DFT results

With r²SCAN ΔSCF on HSE06 geometries, we obtain for the mean line of the regular Al atoms inside the amorphous Al2O3 in a stack of amorphous Al2O3 capped with amorphous HfO2 (remark: one small model of the interface) a core-level Al 2p binding energy (from the valence band maximum of amorphous HfO2, calibrated to one measured line) of 72.66 eV. With PBEsol ΔSCF on HSE06 geometries, we obtain for the mean line of the regular Al atoms inside the amorphous Al2O3 in a stack of Al2O3/As-terminated GaAs(001) (remark: one small model of the interface) a core-level Al 2p binding energy (from the valence band maximum of GaAs, calibrated to one measured line) of 75.88 eV. Calculations on the mean line of the regular Al atoms inside the amorphous Al2O3 in a stack of Al2O3/As-terminated In0.5Ga0.5As(001) with HSE06 ΔSCF (remark: one small model of the interface; the alloy is an ordered stand-in) yield a core-level Al 2p binding energy (from the valence band maximum of In0.5Ga0.5As, calibrated to one measured line) of 75.68 eV. Calculations on an Al atom (bonded to 1 O at 1.88 Å, 1 N at 2.00 Å and 3 Ti at 2.81 to 2.98 Å; bonded to the added N; in the electrode's outer plane) at interstitial N (0.4 Å outside the electrode's outer plane) in a stack of m-phase HfO2(001) contacted on both sides by Ti3AlC(001) with r²SCAN ΔSCF (remark: atoms' shifts narrowly missed their lab check; one small model of the interface; the stack's own moments are left out) yield a core-level Al 2p binding energy (from the Fermi level, calibrated to one measured line) of 73.33 eV.